First-principles data

When a tetragonal Co4Ni5(100) slab [I4/mmm, tetragonal] (11.0 Å thick film) is calculated with r2SCAN, the density of states within about 0.2 eV of the Fermi level is 0.947 states/eV per atom, the spin polarisation near the Fermi level is -71.72 % and the largest spin moment on one atom is 2.123 μB.
When trigonal CoCuSnBi [P3m1, trigonal] is calculated with r2SCAN+rVV10, the density of states within about 0.2 eV of the Fermi level is 0.572 states/eV per atom and the mean Fermi velocity is 5.258 10⁵ m/s.